Computed values

Crystal	Space group	Theory	Remark	ΔEf [eV atom⁻¹]
cubic NaBi₂	Fd-3m, No. 227	AM05+SOC	doubtful: it includes the strain energy of another functional's geometry	-0.1
HfZr2TiSe8	P-4m2	DFT (PBE)	-	-1.0
hexagonal BeSc₂P₂Te	P-6m2, No. 187	PET-OMat-S (machine-learned potential)	-	-0.8
cubic VFe₃N	Pm-3m, No. 221	revPBE	doubtful: it includes the strain energy of another functional's geometry	-0.1